{"formula": "amorphous Ga-Zn oxide (Ga:Zn = 5:1)", "case": "O atom (bonded to 2 Ga and 1 Zn; 3.31 Å from the defect) at an O vacancy holding one H (charge +1; as H on metal; the missing O was bonded to 2 Ga and 1 Zn; nearest metals Ga at 1.6 Å, Zn at 2.3 Å, Ga at 2.8 Å, Ga at 2.8 Å and Ga at 3.2 Å)", "xc": "r²SCAN", "remark": "not checked against measurements; a learned potential made the glass; without the cell's charged background, about 0.2 eV higher per unit of positive charge; with the core hole its sign may differ", "initial-state O 1s binding energy relative to the average for oxygen in the defect-free film [eV]": 0.11, "initial-state chemical shift of the O 1s XPS binding energy from the same atom's defect-free value [eV]": 0.22}
{"formula": "amorphous In-Zn oxide (In:Zn = 1:5)", "case": "O atom (bonded to 4 Zn; 3.45 Å from the defect) at an O vacancy (charge +2; the missing O was bonded to 4 Zn; nearest metals Zn at 1.7 Å, Zn at 2.4 Å, Zn at 2.7 Å, Zn at 2.9 Å and In at 3.1 Å)", "xc": "r²SCAN", "remark": "not checked against measurements; a learned potential made the glass; includes a lasting rearrangement of the glass; without the cell's charged background, about 0.2 eV higher per unit of positive charge; with the core hole its sign may differ", "initial-state O 1s binding energy relative to the average for oxygen in the defect-free film [eV]": -0.03, "initial-state chemical shift of the O 1s XPS binding energy from the same atom's defect-free value [eV]": 0.13}
{"formula": "amorphous In-Zn oxide (In:Zn = 1:2)", "case": "O atom (bonded to 1 In and 3 Zn; 2.84 Å from the defect) at interstitial H (charge -1; as H on metal; nearest metals Zn at 1.6 Å, Zn at 1.7 Å, Zn at 3.2 Å, Zn at 3.2 Å and Zn at 3.2 Å)", "xc": "r²SCAN", "remark": "not checked against measurements; a learned potential made the glass; usually not the lowest form at this charge; without the cell's charged background, about 0.2 eV higher per unit of positive charge; with the core hole its sign may differ", "initial-state O 1s binding energy relative to the average for oxygen in the defect-free film [eV]": -0.08, "initial-state chemical shift of the O 1s XPS binding energy from the same atom's defect-free value [eV]": -0.06}
{"formula": "a-In-Zn-O (cation ratio In:Zn = 2:1)", "case": "O atom (bonded to 4 In; 3.04 Å from the defect) at an O vacancy (charge +2; the missing O was bonded to 4 In; nearest metals In at 2.1 Å, In at 2.3 Å, In at 2.5 Å, In at 2.6 Å and In at 3.3 Å)", "xc": "r²SCAN", "remark": "not checked against measurements; a learned potential made the glass; without the cell's charged background, about 0.2 eV higher per unit of positive charge; with the core hole its sign may differ", "initial-state O 1s binding energy relative to the average for oxygen in the defect-free film [eV]": 0.59, "initial-state chemical shift of the O 1s XPS binding energy from the same atom's defect-free value [eV]": 0.34}